r2SCAN+rVV10 run on Ruddlesden-Popper Sr2TiO4 with 1 Ca for Sr in 4 formula units, stress-free, space group Cm, the ideal Ruddlesden-Popper cell's axes a ≤ b (remark: this method missed its lab check; the cell is polar, so this may be a frozen ferroelectric's response) finished: soft-mode frequency along a = 133 cm-1, soft-mode frequency along b = 145 cm-1, soft-mode frequency along c = 226 cm-1, soft-mode share of the ionic permittivity along a = 0.21, soft-mode share of the ionic permittivity along b = 0.29, soft-mode share of the ionic permittivity along c = 0.19
r2SCAN+rVV10 run on perovskite SrHfO3 with 2 La for Sr and 1 Sr vacancy in 8 formula units, lowest arrangement found, stress-free, space group Pm, pseudocubic axes a ≤ b ≤ c (remark: this method missed its lab check) finished: soft-mode frequency along a = 130 cm-1, soft-mode frequency along b = 248 cm-1, soft-mode frequency along c = 225 cm-1, soft-mode share of the ionic permittivity along a = 0.11, soft-mode share of the ionic permittivity along b = 0.10, soft-mode share of the ionic permittivity along c = 0.16
PBEsol run on rutile-type TiO2 with 1 La on the Ti sublattice and 1 F on the O sublattice per 16-formula-unit cell, stress-free Cm structure, most stable atomic arrangement found, ideal rutile cell setting (a ≤ b) (remark: the same calculation in r2SCAN+rVV10 missed its lab check; the rutile cell is partly reconstructed; the rutile cell can't hold a distortion that may lower it; the cell is polar, so this may be a frozen ferroelectric's response; undoped rutile TiO2 comes out much too soft) finished: soft-mode frequency along a = 40 cm-1, soft-mode frequency along b = 40 cm-1, soft-mode frequency along c = 60 cm-1, soft-mode share of the ionic permittivity along a = 0.67, soft-mode share of the ionic permittivity along b = 0.63, soft-mode share of the ionic permittivity along c = 0.28
r2SCAN+rVV10 run on TiO2 (rutile), (110) film strained 50% of the way to the lattice of IrO2, space group Cmm2, the ideal rutile cell's axes a ≤ b (remark: this method missed its lab check; the cell is polar, so this may be a frozen ferroelectric's response; r2SCAN+rVV10 missed a lab check of how strain shifts anatase's soft mode; undoped rutile TiO2 comes out much too soft) finished: soft-mode frequency along a = 130 cm-1, soft-mode frequency along b = 130 cm-1, soft-mode frequency along c = 157 cm-1, soft-mode share of the ionic permittivity along a = 0.53, soft-mode share of the ionic permittivity along b = 0.53, soft-mode share of the ionic permittivity along c = 0.97
PBEsol run on La-doped anatase TiO2 with 1 La on the Ti sublattice and 1 H at interstitial sites per 8 f.u., space group P1, fully optimized lattice, most stable atomic arrangement found, axes referred to ideal anatase with a ≤ b (remark: the same calculation in r2SCAN+rVV10 missed its lab check; the cell is polar, so this may be a frozen ferroelectric's response) finished: soft-mode frequency along a = 83 cm-1, soft-mode frequency along b = 135 cm-1, soft-mode frequency along c = 248 cm-1, soft-mode share of the ionic permittivity along a = 0.51, soft-mode share of the ionic permittivity along b = 0.14, soft-mode share of the ionic permittivity along c = 0.21
LDA run on rs-MgO, (111) layer biaxially strained by -1%, R-3m space group, pseudocubic axes a, b, c sorted from shortest to longest (remark: the same calculation in r2SCAN+rVV10 missed its lab check; r2SCAN+rVV10 missed a lab check of how strain shifts anatase's soft mode) finished: soft-mode frequency along a = 429 cm-1, soft-mode frequency along b = 429 cm-1, soft-mode frequency along c = 429 cm-1, soft-mode share of the ionic permittivity along a = 0.67, soft-mode share of the ionic permittivity along b = 0.67, soft-mode share of the ionic permittivity along c = 0.67
PBEsol run on TiO2:Al (rutile, 2 Al_Ti + 1 V_O in 8 f.u.), lowest arrangement found, (101) film at 0% biaxial strain, space group Cm, the ideal rutile cell's axes (remark: the same calculation in r2SCAN+rVV10 missed its lab check; r2SCAN+rVV10 missed a lab check of how strain shifts anatase's soft mode; undoped rutile TiO2 comes out much too soft) finished: soft-mode frequency along a = 264 cm-1, soft-mode frequency along b = 264 cm-1, soft-mode frequency along c = 129 cm-1, soft-mode share of the ionic permittivity along a = 0.16, soft-mode share of the ionic permittivity along b = 0.17, soft-mode share of the ionic permittivity along c = 0.41
LDA run on CaTiO3 perovskite with 2 N on O sites and 1 oxygen vacancy per 8 f.u., lowest-energy config. found, stress = 0, SG P1, pseudocubic a ≤ b ≤ c (remark: the same calculation in r2SCAN+rVV10 missed its lab check; the cell is polar, so this may be a frozen ferroelectric's response) finished: soft-mode frequency along a = 109 cm-1, soft-mode frequency along b = 139 cm-1, soft-mode frequency along c = 73 cm-1, soft-mode share of the ionic permittivity along a = 0.32, soft-mode share of the ionic permittivity along b = 0.12, soft-mode share of the ionic permittivity along c = 0.65
r2SCAN+rVV10 run on Ti-site-substituted SrTiO3 in the perovskite structure (1 Hf per 4 f.u.), stress-free, space group P1, pseudocubic axes a ≤ b ≤ c (remark: this method missed its lab check; the cell is polar, so this may be a frozen ferroelectric's response; its symmetry isn't settled; omits the quantum motion that keeps real SrTiO3 non-polar) finished: soft-mode frequency along a = 68 cm-1, soft-mode frequency along b = 68 cm-1, soft-mode frequency along c = 168 cm-1, soft-mode share of the ionic permittivity along a = 0.45, soft-mode share of the ionic permittivity along b = 0.46, soft-mode share of the ionic permittivity along c = 0.21
PBEsol run on Sc-doped anatase TiO2 (3 Sc substituting for Ti and 1 interstitial Sc per 12 formula units), space group P1, fully optimized lattice, most stable atomic arrangement found, axes referred to ideal anatase with a ≤ b (remark: the same calculation in r2SCAN+rVV10 missed its lab check; the cell is polar, so this may be a frozen ferroelectric's response) finished: soft-mode frequency along a = 289 cm-1, soft-mode frequency along b = 100 cm-1, soft-mode frequency along c = 319 cm-1, soft-mode share of the ionic permittivity along a = 0.18, soft-mode share of the ionic permittivity along b = 0.36, soft-mode share of the ionic permittivity along c = 0.12
PBEsol run on TiO2:Ga (rutile, 2 Ga_Ti + 1 V_O in 12 f.u.), lowest arrangement found, stress-free, space group Pmm2, the ideal rutile cell's axes a ≤ b (remark: the same calculation in r2SCAN+rVV10 missed its lab check; the cell is polar, so this may be a frozen ferroelectric's response; its symmetry isn't settled; undoped rutile TiO2 comes out much too soft) finished: soft-mode frequency along a = 67 cm-1, soft-mode frequency along b = 67 cm-1, soft-mode frequency along c = 13 cm-1, soft-mode share of the ionic permittivity along a = 0.39, soft-mode share of the ionic permittivity along b = 0.39, soft-mode share of the ionic permittivity along c = 0.69
r2SCAN+rVV10 run on rock-salt MgO supercell with 1 of its 16 Mg atoms replaced by Be, (111) film clamped to the lattice of TiN, space group Cm, pseudocubic axes a ≤ b ≤ c (remark: this method missed its lab check; r2SCAN+rVV10 missed a lab check of how strain shifts anatase's soft mode) finished: soft-mode frequency along a = 377 cm-1, soft-mode frequency along b = 377 cm-1, soft-mode frequency along c = 377 cm-1, soft-mode share of the ionic permittivity along a = 0.17, soft-mode share of the ionic permittivity along b = 0.16, soft-mode share of the ionic permittivity along c = 0.16
r2SCAN+rVV10 run on Ge-doped anatase TiO2 (1 Ge replacing Ti per 8 f.u.), equilibrium P-42m lattice, parent anatase cell axes ordered so that a ≤ b (remark: this method missed its lab check) finished: soft-mode frequency along a = 186 cm-1, soft-mode frequency along b = 186 cm-1, soft-mode frequency along c = 348 cm-1, soft-mode share of the ionic permittivity along a = 0.11, soft-mode share of the ionic permittivity along b = 0.11, soft-mode share of the ionic permittivity along c = 0.51
LDA run on rutile TiO2 with 1 Sn for Ti in 8 formula units, (101) film clamped to the lattice of IrO2, space group P-1, the ideal rutile cell's axes (remark: the same calculation in r2SCAN+rVV10 missed its lab check; for one orientation of the dopants; r2SCAN+rVV10 missed a lab check of how strain shifts anatase's soft mode; undoped rutile TiO2 comes out much too soft) finished: soft-mode frequency along a = 45 cm-1, soft-mode frequency along b = 45 cm-1, soft-mode frequency along c = 98 cm-1, soft-mode share of the ionic permittivity along a = 0.66, soft-mode share of the ionic permittivity along b = 0.50, soft-mode share of the ionic permittivity along c = 0.44
r2SCAN+rVV10 run on a (001) superlattice of anatase TiO2 and ZrO2, 3 and 1 cation planes in turn, stress-free, space group C2, the ideal anatase cell's axes a ≤ b (remark: this method missed its lab check; the cell is polar, so this may be a frozen ferroelectric's response; its symmetry isn't settled) finished: soft-mode frequency along a = 238 cm-1, soft-mode frequency along b = 238 cm-1, soft-mode frequency along c = 344 cm-1, soft-mode share of the ionic permittivity along a = 0.22, soft-mode share of the ionic permittivity along b = 0.22, soft-mode share of the ionic permittivity along c = 0.40
LDA run on periodic (111) heterostructure of alternating B1-phase MgO and CaO layers, layers 1 and 1 cation planes thick, unstressed R-3m cell, pseudo-cubic axes ordered a ≤ b ≤ c (remark: the same calculation in r2SCAN+rVV10 missed its lab check) finished: soft-mode frequency along a = 336 cm-1, soft-mode frequency along b = 336 cm-1, soft-mode frequency along c = 336 cm-1, soft-mode share of the ionic permittivity along a = 0.67, soft-mode share of the ionic permittivity along b = 0.67, soft-mode share of the ionic permittivity along c = 0.67
PBEsol run on LaLuO3 with the perovskite structure, (001) film, +1% epitaxial strain, P21/m structure, pseudocubic cell with a ≤ b (remark: the same calculation in r2SCAN+rVV10 missed its lab check; r2SCAN+rVV10 missed a lab check of how strain shifts anatase's soft mode) finished: soft-mode frequency along a = 125 cm-1, soft-mode frequency along b = 84 cm-1, soft-mode frequency along c = 125 cm-1, soft-mode share of the ionic permittivity along a = 0.20, soft-mode share of the ionic permittivity along b = 0.38, soft-mode share of the ionic permittivity along c = 0.22
r2SCAN+rVV10 run on Ti-site-substituted BaTiO3 in the perovskite structure (5 Zr per 8 f.u.), one quasi-random cell, stress-free, space group Amm2, pseudocubic axes a ≤ b ≤ c (remark: this method missed its lab check; functionals give different space groups; the cell is polar, so this may be a frozen ferroelectric's response) finished: soft-mode frequency along a = 113 cm-1, soft-mode frequency along b = 85 cm-1, soft-mode frequency along c = 85 cm-1, soft-mode share of the ionic permittivity along a = 0.65, soft-mode share of the ionic permittivity along b = 0.12, soft-mode share of the ionic permittivity along c = 0.12
PBEsol run on perovskite GdScO3, (001) film at +1% biaxial strain, space group P21/m, pseudocubic axes a ≤ b (remark: the same calculation in r2SCAN+rVV10 missed its lab check; r2SCAN+rVV10 missed a lab check of how strain shifts anatase's soft mode) finished: soft-mode frequency along a = 166 cm-1, soft-mode frequency along b = 124 cm-1, soft-mode frequency along c = 166 cm-1, soft-mode share of the ionic permittivity along a = 0.30, soft-mode share of the ionic permittivity along b = 0.56, soft-mode share of the ionic permittivity along c = 0.24
LDA run on rutile-type TiO2–HfO2 superlattice with (100) interfaces, 2 and 1 cation planes in turn, stress-free, space group Pnn2, the ideal rutile cell's axes (remark: the same calculation in r2SCAN+rVV10 missed its lab check; the rutile cell can't hold a distortion that may lower it; the cell is polar, so this may be a frozen ferroelectric's response; undoped rutile TiO2 comes out much too soft) finished: soft-mode frequency along a = 175 cm-1, soft-mode frequency along b = 155 cm-1, soft-mode frequency along c = 102 cm-1, soft-mode share of the ionic permittivity along a = 0.57, soft-mode share of the ionic permittivity along b = 0.26, soft-mode share of the ionic permittivity along c = 0.29
PBEsol run on rutile-structured TiO2 with Ti-site Hf substitution (5 in 8 f.u.), Imm2, one SQS realization at zero stress, a ≤ b in the ideal rutile setting (remark: the same calculation in r2SCAN+rVV10 missed its lab check; the cell is polar, so this may be a frozen ferroelectric's response; undoped rutile TiO2 comes out much too soft) finished: soft-mode frequency along a = 184 cm-1, soft-mode frequency along b = 184 cm-1, soft-mode frequency along c = 92 cm-1, soft-mode share of the ionic permittivity along a = 0.48, soft-mode share of the ionic permittivity along b = 0.48, soft-mode share of the ionic permittivity along c = 0.11
LDA run on Ruddlesden-Popper Ca4Ti3O10, stress-free, space group P21/c, the ideal Ruddlesden-Popper cell's axes a ≤ b (remark: the same calculation in r2SCAN+rVV10 missed its lab check; the Ruddlesden-Popper cell can't hold tilts that may lower it) finished: soft-mode frequency along a = 122 cm-1, soft-mode frequency along b = 122 cm-1, soft-mode frequency along c = 235 cm-1, soft-mode share of the ionic permittivity along a = 0.25, soft-mode share of the ionic permittivity along b = 0.25, soft-mode share of the ionic permittivity along c = 0.24
PBEsol run on anatase TiO2 with 2 Al for Ti and 2 interstitial H in 8 formula units, lowest arrangement found, stress-free, space group P21, the ideal anatase cell's axes a ≤ b (remark: the same calculation in r2SCAN+rVV10 missed its lab check) finished: soft-mode frequency along a = 257 cm-1, soft-mode frequency along b = 257 cm-1, soft-mode frequency along c = 311 cm-1, soft-mode share of the ionic permittivity along a = 0.16, soft-mode share of the ionic permittivity along b = 0.16, soft-mode share of the ionic permittivity along c = 0.30
LDA run on Ca-substituted Ruddlesden-Popper Sr4Ti3O10 (4 Ca on Sr sites per 2 f.u.), lowest arrangement found, stress-free, space group Aea2, the ideal Ruddlesden-Popper cell's axes a ≤ b (remark: the same calculation in r2SCAN+rVV10 missed its lab check; the Ruddlesden-Popper cell can't hold tilts that may lower it; the cell is polar, so this may be a frozen ferroelectric's response) finished: soft-mode frequency along a = 115 cm-1, soft-mode frequency along b = 115 cm-1, soft-mode frequency along c = 201 cm-1, soft-mode share of the ionic permittivity along a = 0.24, soft-mode share of the ionic permittivity along b = 0.24, soft-mode share of the ionic permittivity along c = 0.30
r2SCAN+rVV10 run on anatase TiO2, (001) film clamped to the lattice of SrVO3, space group I41/amd, the ideal anatase cell's axes a ≤ b (remark: this method missed its lab check; r2SCAN+rVV10 missed a lab check of how strain shifts anatase's soft mode) finished: soft-mode frequency along a = 210 cm-1, soft-mode frequency along b = 210 cm-1, soft-mode frequency along c = 349 cm-1, soft-mode share of the ionic permittivity along a = 0.91, soft-mode share of the ionic permittivity along b = 0.91, soft-mode share of the ionic permittivity along c = 1
r2SCAN+rVV10 run on NdLuO3 with the perovskite structure, Pnma structure fully optimized at 0 GPa, pseudocubic axes chosen so that a ≤ b ≤ c (remark: this method missed its lab check) finished: soft-mode frequency along a = 137 cm-1, soft-mode frequency along b = 137 cm-1, soft-mode frequency along c = 91 cm-1, soft-mode share of the ionic permittivity along a = 0.17, soft-mode share of the ionic permittivity along b = 0.17, soft-mode share of the ionic permittivity along c = 0.36
r2SCAN+rVV10 run on perovskite SrHfO3 with 1 Nb for Hf and 1 N for O in 8 formula units, lowest arrangement found, stress-free, space group P1, pseudocubic axes a ≤ b ≤ c (remark: this method missed its lab check; the cell is polar, so this may be a frozen ferroelectric's response) finished: soft-mode frequency along a = 191 cm-1, soft-mode frequency along b = 202 cm-1, soft-mode frequency along c = 209 cm-1, soft-mode share of the ionic permittivity along a = 0.11, soft-mode share of the ionic permittivity along b = 0.11, soft-mode share of the ionic permittivity along c = 0.15
LDA run on Sr-site-substituted SrZrO3 in the perovskite structure (2 Ca per 8 f.u.), single SQS cell, stress σ = 0, SG P21/m, pseudocubic setting with a ≤ b ≤ c (remark: the same calculation in r2SCAN+rVV10 missed its lab check) finished: soft-mode frequency along a = 108 cm-1, soft-mode frequency along b = 107 cm-1, soft-mode frequency along c = 214 cm-1, soft-mode share of the ionic permittivity along a = 0.37, soft-mode share of the ionic permittivity along b = 0.13, soft-mode share of the ionic permittivity along c = 0.31
LDA run on rutile-structured TiO2 with Ti-site Ce substitution (3 in 8 f.u.), one special quasirandom structure, relaxed to zero stress, C2, a ≤ b in the ideal rutile setting (remark: the same calculation in r2SCAN+rVV10 missed its lab check; the cell is polar, so this may be a frozen ferroelectric's response; undoped rutile TiO2 comes out much too soft) finished: soft-mode frequency along a = 68 cm-1, soft-mode frequency along b = 68 cm-1, soft-mode frequency along c = 113 cm-1, soft-mode share of the ionic permittivity along a = 0.11, soft-mode share of the ionic permittivity along b = 0.11, soft-mode share of the ionic permittivity along c = 0.13
LDA run on rutile TiO2 with 2 Lu for Ti and 1 O vacancy in 16 formula units, lowest arrangement found, stress-free, space group P1, the ideal rutile cell's axes a ≤ b (remark: the same calculation in r2SCAN+rVV10 missed its lab check; the rutile cell can't hold a distortion that may lower it; the cell is polar, so this may be a frozen ferroelectric's response; undoped rutile TiO2 comes out much too soft) finished: soft-mode frequency along a = 192 cm-1, soft-mode frequency along b = 192 cm-1, soft-mode frequency along c = 47 cm-1, soft-mode share of the ionic permittivity along a = 0.12, soft-mode share of the ionic permittivity along b = 0.12, soft-mode share of the ionic permittivity along c = 0.66
r2SCAN+rVV10 run on TiO2 (rutile), (111) film biaxially strained by -2%, space group C2/m, indexed on the ideal rutile cell with a ≤ b (remark: this method missed its lab check; functionals disagree on whether it's polar; r2SCAN+rVV10 missed a lab check of how strain shifts anatase's soft mode; undoped rutile TiO2 comes out much too soft) finished: soft-mode frequency along a = 61 cm-1, soft-mode frequency along b = 61 cm-1, soft-mode frequency along c = 61 cm-1, soft-mode share of the ionic permittivity along a = 0.59, soft-mode share of the ionic permittivity along b = 0.59, soft-mode share of the ionic permittivity along c = 0.58
LDA run on rutile-structured TiO2 with Ti-site Zr substitution (3 in 8 f.u.), single SQS, zero stress, space group Cm, ideal rutile axes with a ≤ b (remark: the same calculation in r2SCAN+rVV10 missed its lab check; the cell is polar, so this may be a frozen ferroelectric's response; undoped rutile TiO2 comes out much too soft) finished: soft-mode frequency along a = 46 cm-1, soft-mode frequency along b = 46 cm-1, soft-mode frequency along c = 86 cm-1, soft-mode share of the ionic permittivity along a = 0.64, soft-mode share of the ionic permittivity along b = 0.60, soft-mode share of the ionic permittivity along c = 0.11